{"compound": "tetragonal Zr5AlPb2", "space_group": "I4/mcm, no. 140", "system": "(101) facet, thickness t = 9.9 Å", "method": "HSE", "workfunction [eV]": 3.58}